| Crystal | Space group | System | Functional | Remark | Result |
|---|---|---|---|---|---|
| 4H-SiC | P63mc | Mg on Si's site, 4H polytype, charge -1, spin 1/2, on the quasi-cubic site of Si, about Cs symmetry, nucleus: C with 4 Si at 1.87 to 1.90 Å, 5.92 Å from the atom with the most spin, mean of 2 alike | PBEsol on HSE06 geometries | a mean over unlike nuclei or directions | isotropic ¹³C hyperfine coupling a 2.07 MHz; axial ¹³C hyperfine coupling b (A∥ = a + 2b) 3.34 MHz; net spin on the atom (in its Voronoi cell) 0.029 electrons |
| β-Si₃N₄(0001) (NH₂: 6.0 nm⁻², NH: 6.0 nm⁻²) | - | band of the antisymmetric N-H stretch of weakly hydrogen-bonded NH2 bonded to Si (one mode per cell) at the reacting site after the step N-H* + SiMe3Cl → N-SiMe2Cl* + CH4, lateral cell size 1.5 nm² | HSE06-D3(BJ) | such values missed their lab check in r2SCAN+rVV10; the product may have lower forms | harmonic wavenumber 3629 cm-1 |
| fluorinated anatase TiO2(101), with 5.2 terminal F and 5.2 bridging F per nm² | - | etch step *TiF2 + HF(g) → *TiF2-F + H (on 1 F) (HF splitting its H-F bond), periodic slab with a lateral area of 1.16 nm² | RPBE//r2SCAN+rVV10 | not checked against measurements; other bonds change too; the product isn't quite the equation's | reaction energy (from the separated reactants to the product) 0.08 eV |
| amorphous In-Ga-Zn oxide (In:Ga:Zn = 2:2:1) | - | Ga atom (bonded to 5 O; 2.74 Å from the defect) at interstitial H (charge -1; as H on metal; nearest metals Ga at 1.6 Å, In at 1.9 Å, Ga at 2.7 Å, Zn at 3.1 Å and Ga at 3.2 Å) | HSE06 on r2SCAN geometries | such values missed their lab check; a learned potential made the glass; usually not the lowest form at this charge | quadrupole coupling C_Q of ⁷¹Ga -17.5 MHz |